Simulation summary

According to LDA on r2SCAN+rVV10 geometries, an unsupported (101) nanosheet comprising 8 cationic layers of orthorhombic Pca21-ZrO2 (polar axis c, with 1 H2O taken up on each face and 1 × (H⁺ taken off on the positive face and H⁺ added on the negative face) per 37 Å² cell) (remark: not checked against measurements; sensitive to the arrangement of H) has a vacuum level of the positively polarized surface relative to the negatively polarized surface of -0.37 eV.

According to PBEsol on r2SCAN+rVV10 geometries, an unsupported (001) nanosheet comprising 6 cationic layers of orthorhombic Pca21-HfO2 (polar axis c, with 1 × (O replaced by NH) on each face per 26 Å² cell, faces named by its polarization as cut) (remark: not checked against measurements; the film left that phase as it relaxed, and what it became depends on the search; sensitive to the arrangement of H) has a vacuum level of the positively polarized surface relative to the negatively polarized surface of 0.00 eV.

According to PBEsol on r2SCAN+rVV10 geometries, an unsupported (111) nanosheet comprising 5 cationic layers of orthorhombic Pca21-Hf0.5Zr0.5O2 (polar axis c, Hf and Zr in alternate planes, with 2 × (F⁻ added on the positive face and O replaced by F on the negative face) per 45 Å² cell) (remark: not checked against measurements; it may have no barrier to the lower form; only metastable) has a vacuum level of the positively polarized surface relative to the negatively polarized surface of 0.11 eV.